Calculated properties

formula; space group; system; functional; calculated E_g (direct) [eV]
YAl2Ga2N5; R3m; on the lattice of ScAl2Ga2N5; GGA-PBEsol; 2.243
CdIn2SiO6; #146; biaxially strained by +2.25% in the (0001) plane; HSE; 3.007